{"compound": "BaCuAl", "space_group": "P4/nmm", "method": "r2SCAN+rVV10", "Ba 5p orbital occupancy per atom": 6.0, "band center ε_5p − EF of occupied Ba states [eV]": -14.00, "Cu 3d orbital occupancy per atom": 9.8, "band center ε_3d − EF of occupied Cu states [eV]": -3.32, "Al 3p orbital occupancy per atom": 2.6, "band center ε_3p − EF of occupied Al states [eV]": -2.79}
{"compound": "C₂₄H₂₆N₄O₁₄Zn", "space_group": "P-1", "method": "r2SCAN+rVV10", "N 2p orbital occupancy per atom": 2.2, "occupied N 2p band centre relative to the VBM [eV]": -7.47, "H 1s orbital occupancy per atom": 0.6, "occupied H 1s band centre relative to the VBM [eV]": -6.13, "Zn 3d orbital occupancy per atom": 10, "occupied Zn 3d band centre relative to the VBM [eV]": -3.84}
{"compound": "TaIr₃Ga₂", "space_group": "P4/mmm", "method": "DFT-r2SCAN", "Ta 5d orbital occupancy per atom": 3.9, "band center ε_5d − EF of occupied Ta states [eV]": -3.00, "Ir 5d orbital occupancy per atom": 8.0, "band center ε_5d − EF of occupied Ir states [eV]": -3.41, "Ga 4s orbital occupancy per atom": 1.0, "band center ε_4s − EF of occupied Ga states [eV]": -8.55}
{"compound": "Y₂NiGa₂", "space_group": "C2/m", "method": "DFT-r2SCAN", "Ga 4p orbital occupancy per atom": 2.5, "band center ε_4p − EF of occupied Ga states [eV]": -1.95}